PBE+U predicts that Cr$_3$FeLi$_2$O$_8$ in Cc has a volume per atom of 10.2 Å³/atom. MACE-MPA-0+D3(BJ) (machine-learned potential) gives LuScSe$_8$Ta$_2$ in Cm (+1.5% biaxial strain in the (010) plane) a volume per atom of 25.8 Å³/atom. PBE+D3(BJ) gives I$_6$Mg$_2$Pb in R3m (-0.8% uniaxial strain along [0001]) a volume per atom of 35.8 Å³/atom. PBE+U predicts that MgMnO$_2$ in I4$_1$/amd has a volume per atom of 10.5 Å³/atom.